DFT results

compound; functional; remark; result
largely disordered Lu on a-ZrO2, interfacial oxygen 7 nm⁻²; r2SCAN with HSE06 band edges; "a learned potential made the glass; doubtful"; Φ_Bp 4.422 eV
GaAs (110) covered by PtGe2; r2SCAN; -; interfacial energy 0.65 J/m²
SnSb2Te4 (0001) [R-3m]/Cs2TeCl6 (111) [Fm-3m]; r2SCAN+rVV10 with HSE06 band edges; -; "valence band offset E_v(SnSb2Te4) − E_v(Cs2TeCl6) 2.03 eV; conduction band offset E_c(SnSb2Te4) − E_c(Cs2TeCl6) -0.94 eV"
CaBi2 on ZnTe(001); r2SCAN; -; interfacial energy -0.49 J/m²